Calculated properties

With rev-vdW-DF2, we obtain for Al(CH3CH(CH2)CH3)2(hfac) adsorbed on Al/Cu-terminated η2-CuAl(001) (axes b < c < a) (hfac: hexafluoroacetylacetonate) (remark: this method missed its lab check on binding energies) a free energy of adsorption with harmonic vibrational contributions at 200 °C and 10 Pa of -1.42 eV, a free energy of adsorption with harmonic vibrational contributions at 300 °C and 10 Pa of -1.08 eV and a free energy of adsorption with harmonic vibrational contributions at 400 °C and 10 Pa of -0.75 eV.